Calculated properties

Q: What does r²SCAN ΔSCF on r²SCAN+rVV10 geometries give for a surface In atom (bonded to 3 P, and to N of the adsorbate; 0.3 Å below the adsorbate-free surface's top heavy atom) beside intact adsorbed HfCp(NMe2)3 on bare InP(110) (coverage 0.68 per nm²) (remark: its lab check passed, but had no case like this)?
A: The In 3d5/2 core-level shift with respect to the substrate line is -0.10 eV, the initial-state component of the In 3d5/2 binding energy shift with respect to the substrate line is -0.28 eV and the final-state component of the In 3d5/2 CLS (referenced to the substrate line) is 0.18 eV.

Task: estimate the HSE06 ΔSCF on r²SCAN+rVV10 geometries result for a surface In atom (bonded to 2 As, and to F and Cl of the adsorbate; 0.7 Å below the adsorbate-free surface's top heavy atom) beside reacted ClF3 (split into Cl (on As and In), F (on Ga), F (on In) and F (on Ga and In)) on bare In0.5Ga0.5As(110) (coverage 0.69 per nm²) (remark: its lab check passed, but had no case like this; the alloy is an ordered stand-in; other products may be lower).
Answer: In 3d5/2 core-level shift with respect to the substrate line 0.66 eV

Q: What does r²SCAN ΔSCF on r²SCAN+rVV10 geometries give for a surface In atom (bonded to 5 O; 1.5 Å below the adsorbate-free surface's top heavy atom) beside the adsorbed product of the step O-H* + GaMe3 → O-GaMe2* + CH4 on hydroxyl-terminated bixbyite In2O3(111) with 3.4 bridging OH groups per square nanometer (adsorbate coverage of 0.56 per nm²) (remark: its lab check passed, but had no case like this; the product may have lower forms)?
A: The In 3d5/2 core-level shift with respect to the substrate line is 0.51 eV, the initial-state component of the In 3d5/2 binding energy shift with respect to the substrate line is 0.46 eV and the final-state component of the In 3d5/2 CLS (referenced to the substrate line) is 0.05 eV.